Simulation summary

We ran revPBE on the (111) facet of VPt₃ (Pm-3m) (film thickness 8.9 Å) and found that its electron work function is 5.07 eV. We ran PBEsol on the (001) facet of ZrB₁₂ (Fm-3m) (film thickness 7.4 Å) and found that its electron work function is 5.39 eV. When a 2D sheet of TiSnS₄ (C2/m) (2 ML) is calculated with PBE (remark: doubtful), the electron work function is 6.34 eV. When a 2D sheet of WSSe (P3m1) (4 ML) is calculated with PBE+D3(BJ) (remark: doubtful), the electron work function is 4.45 eV. When a 2D sheet of V₂CO₂ (I-4m2) (3 ML) is calculated with PBE+D3(BJ), the electron work function is 5.31 eV. We ran r2SCAN on the (0001) facet of BaPb₃ (R-3m) (film thickness 14.3 Å) and found that its electron work function is 3.14 eV. When the (10-10) facet of CoPd (R-3m) (film thickness 5.3 Å) is calculated with PBEsol, the electron work function is 4.77 eV. When the (101) facet of tetragonal WSi₂ (I4/mmm) (film thickness 14.9 Å) is calculated with PBEsol, the electron work function is 5.09 eV. In the lab, WSi2 (I4/mmm) shows a work function of 4.62 eV. When the (100) facet of ZrAgZnC₂ (I-4m2) (film thickness 8.1 Å) is calculated with revPBE (remark: doubtful), the electron work function is 4.02 eV. We ran PBE on the (001) facet of Cu₂NiSn (Cmcm) (film thickness 4.3 Å) and found that its electron work function is 4.43 eV. We ran PBEsol on the (100) surface of Au3In (I4/mmm) (8.3 Å film) and found that its electron work function is 4.75 eV. We ran PBEsol on the (111) facet of TaRu₃ (Pm-3m) (film thickness 8.9 Å) and found that its electron work function is 4.85 eV.